DFT (PBEsol) predicts that the (110) surface of CoNiSi2 (Pmc21) (11.0 Å film) (remark: doubtful: it includes the strain energy of another functional's geometry) has a surface energy of 2.0 J/m2. PET-MAD-S 1.6+D3(BJ) (machine-learned potential) predicts that orthorhombic BiNaS2 (Fdd2, orthorhombic) has a volume of 23 Å³/atom. DFT (PBE) predicts that a tetragonal ZrO2(100) slab (P4_2/nmc, tetragonal) (5.4 Å slab) has a mean distance to the nearest neighbour of 2.063 Å, a distance between the film's outermost nuclei of 4.009 Å and a shortest distance between two atoms of 2.022 Å. DFT (PBEsol) gives neutral antisite nitrogen on the carbon sublattice in tetragonal Ti4CN3 (P4/mmm, tetragonal) (32-atom simulation cell) a density of states within about 0.4 eV of the Fermi level of 0.373 states/eV per atom. PET-OMat-S (machine-learned potential) gives cubic RuNi3Si8 (Pm-3m, cubic) a shear modulus (Hill average) of 41.98 GPa, a Young's modulus (Hill average) of 115.5 GPa, a highest zone-centre vibration of the computed cell of 418.4 cm⁻¹ and an energy of mixing from NiSi2 and RuSi2 in the Fm-3m structure of -35.94 meV/atom. DFT (PBEsol) gives a neutral Si-on-As antisite in ZnSiAsSb (R3m) (28-atom cell, from the pure elements) a formation energy of 1.3 eV. DFT (r2SCAN) predicts that orthorhombic GeSiO4 (C222_1, orthorhombic) has a formation energy of -2.4 eV/atom. LAK predicts that rhombohedral Al2InYO6 (R32, rhombohedral) (remark: doubtful: it includes the strain energy of another functional's geometry) has a formation energy of -3.1 eV/atom. DFT (PBEsol) gives IrCo3Si4 (R3) a shear modulus (Hill average) of 106.7 GPa, a Young's modulus (Hill average) of 279.8 GPa, an elastic constant C11 of 382.1 GPa, an elastic constant C12 of 174.5 GPa and an elastic constant C13 of 172.4 GPa. PET-OMat-S+D3(BJ) (machine-learned potential) predicts that GaAl4AsSb4 (P1) has a formation energy of -0.1 eV/atom. DFT (PBEsol) predicts that monoclinic SnZnO3 (C2/m, monoclinic) (remark: without LO-TO splitting) has a highest zone-center phonon frequency of 663 cm-1. DFT (r2SCAN) gives bismuth incorporated on the germanium sublattice in monoclinic Si4C2SnGe (Pm, monoclinic) (1-in-4 replacement) a net spin moment of the cell of 0.946 μB and a largest spin moment on one atom of 0.173 μB.